r²SCAN+rVV10 gives a C atom (bonded to N and 2 C; one of 2 alike) of intact adsorbed benzotriazole on clean monoclinic ZrO$_2$($\bar{1}$11) surface (0.75 nm⁻² coverage) a bond distance R(C–N) of 1.37 Å, a d$_{min}$(C–C) of 1.40 Å, an upper end of the C–C bond-length range of 1.41 Å and a height relative to the topmost heavy atom of the surface before adsorption of 1.8 Å.
harmonic transition-state theory on RPBE//rev-vdW-DF2 gives H abstraction from Ru(acac)3* by the Ru(10$\bar{1}$1) surface to form Ru(CH$_3$C(O)CHC(CH$_2$)O)(acac)2* and H* (acac: acetylacetonate) (remark: close to its periodic image, so may depend on the cell's size) a decadic logarithm of the forward rate coefficient in s⁻¹ at 200 °C of 12.0, a decadic logarithm of the forward rate coefficient in s⁻¹ at 300 °C of 12.1, a decadic logarithm of the forward rate coefficient in s⁻¹ at 400 °C of 12.2, a log10 of the site-normalized backward rate constant in s⁻¹ at unit coverages, 300 °C of 6.2 and a log10 of the reactive uptake coefficient per gas-surface collision at T = 300 °C of -4.4.
HSE06 hybrid DFT gives a Si–H defect pair (Si$_{\mathrm{Ge}}$–H$_{\mathrm{i}}$) in Ge (minimum-energy configuration at every charge state) a lowest principal value of the elastic dipole tensor for q = +1, E$_F$ = E$_{VBM}$ (positive = expansive) of 2.7 eV, an intermediate principal value of the elastic dipole tensor (positive = expansive) for charge state +1, Fermi level at the VBM of 2.7 eV and a highest principal component of the elastic dipole tensor, P$_{max}$ (charge state +1, Fermi level at the valence band maximum, positive for expansion of the host) of 7.2 eV.
r2SCAN meta-GGA predicts that Fe on a lattice site in hexagonal Hf [P6$_3$/mmc] (remark: not checked against measurements) has a solution energy of Fe relative to bulk Fe of 0.99 eV.
DFT-LDA gives monoclinic HfO$_2$:(N,H) (P21/c, N on 1.56% and H on 1.56% of anion sites) (relaxed lattice, Hf$_{32}$O$_{62}$NH simulation cell) (remark: not checked against measurements) a calculated bandgap energy (counting any defect levels) of 3.75 eV.
PW6B95-D3(BJ)//ωB97X-D3(BJ) gives the gas-phase ligand exchange Mo(CH2CHCH2)4 + Si2H6 → MoH(CH2CHCH2)3 + CH2CHCH2SiH2SiH3 (remark: not checked against measurements; part of the path wasn't followed, so the barrier may be higher) an enthalpy of activation at 298 K (singlet pathway, from separated reactants) of 117.8 kJ/mol.
RPBE on rescaled rev-vdW-DF2 geometries predicts that Ru-for-Ti substitution at one site 2.2 Å below the TiN(100) surface (remark: the same calculation in rev-vdW-DF2 missed its lab check on pure metals) has a substitution energy of Ru for Ti relative to bulk Ru and bulk Ti of 4.60 eV and an E$_{segr}$ from a like site at 4.2 Å depth to this site (negative if exothermic) of -0.49 eV.
LAK with a full core hole on r²SCAN geometries predicts that an O atom (neighbours Ga at 1.84 Å (which has 4 O), Ga at 1.91 Å (4 O), Ga at 1.94 Å (3 O); 2.43 Å from the defect) at an O vacancy (charge 0; the missing O was bonded to 2 In and 1 Ga; nearest metals Ga at 1.4 Å, In at 2.1 Å, In at 2.5 Å, Ga at 2.9 Å and Ga at 3.3 Å) in amorphous ternary oxide containing indium and gallium in a mole ratio of 1 to 2 (remark: such values missed their lab check; a learned potential made the glass) has an O K-edge absorption onset shift relative to the same atom without the defect of 0.33 eV and a centre-of-gravity shift of the O K-edge absorption spectrum with respect to the same atom in the defect-free cell of -0.21 eV.
RPBE//r²SCAN+rVV10 predicts that the etch step *Ga + *OH + HBr(g) → *Ga-Br + H2O(g) (HBr turning OH into H2O) on GaN(0001), with OH on three in four of the top Ga atoms and H2O on the rest (1.05 nm² cell) (remark: not checked against measurements; a better way to the gas may need less; a higher saddle may lie on the way; other bonds change too; the polar slab has an unscreened field; the saddle covers only a later part of the step; the saddle may be that of another motion; the surface is metastable, as it has a lower form) has an overall barrier including desorption (largest rise from any state to a later one) of 0.67 eV.
r2SCAN meta-GGA predicts that a Ga atom (neighbours O at 1.83, 1.85 and 1.86 Å; H at 1.71 Å; nearest metal In at 3.04 Å; 1.71 Å from the defect) at an O vacancy holding one H (charge +1; as H on metal; the missing O was bonded to 2 Ga and 1 Zn; nearest metals Ga at 1.9 Å, Ga at 1.9 Å, Zn at 2.3 Å, Zn at 3.6 Å and Zn at 3.7 Å) in amorphous 1:4:1 indium-gallium-zinc oxide (remark: such values missed their lab check; a learned potential made the glass) has a C_Q(⁷¹Ga) of 12.7 MHz and an EFG tensor asymmetry of 0.72.
optB88-vdW//rev-vdW-DF2 predicts that Ti(C$_6$H$_6$)$_2$ adsorbed on the Cl-precovered Si-terminated C54-TiSi$_2$(111) surface (8.8 Cl/nm²) (in-plane cell area 1.82 nm²) (remark: the same calculation in rev-vdW-DF2 missed its lab check on clean surfaces; the surface itself rearranges; an adsorbed state may be short-lived; the layer has a lower arrangement that the search missed; may include a further rebuilding of the surface; it binds differently on the clean surface) has a ΔΔE_ads vs. clean surface (positive = weaker binding) of -0.53 eV.
DD-r²SCAN predicts that Si-site Bi in sinoite (N$_2$OSi$_2$) (N↑ − N↓ equivalent to 0 μB at q = -1 and 1 μB at q = -2) (remark: it has rearranged away from the named sites; one charge is never the lowest (negative U); such values missed their lab check) has a lattice relaxation energy in charge state -1, starting from the relaxed structure of charge state -2 of 1.35 eV, a HR factor, q = -1, starting at the q = -2 geometry of 62, a ħω_eff, charge state q = -1, along the -1/-2 configuration coordinate of 18 meV, a lattice relaxation energy in charge state -2, starting from the relaxed structure of charge state -1 of 1.36 eV, a HR factor, q = -2, starting at the q = -1 geometry of 84 and a ħω_eff, charge state q = -2, along the -1/-2 configuration coordinate of 14 meV.